First-principles data

At the r²SCAN ΔSCF on r²SCAN+rVV10 geometries level, a C atom (bonded to 3 H and C) of intact adsorbed EtCOOH on bare, unpassivated (0001) surface of the α polymorph of Al2O3 (areal coverage of 0.73 per square nanometer) (remark: at best metastable, as a reacted form is lower) shows a core-level C 1s binding energy (from the vacuum level of the adsorbate-free surface, calibrated to one measured line) of 290.83 eV. According to r²SCAN ΔSCF on r²SCAN+rVV10 geometries, a C atom (in C6H6N; bonded to H and 2 C, and to W of the surface; C-C 1.43 to 1.46 Å, C-surface W 2.49 Å) of the adsorbed product of the step aniline → NHPh* + H* (aniline dissociates at a bond to H) on pristine tungsten (110) substrate (areal coverage of 0.88 per square nanometer) (remark: its lab check passed, but had no case like this; the product may have lower forms) has a core-level C 1s binding energy (from the Fermi level, calibrated to one measured line) of 284.50 eV.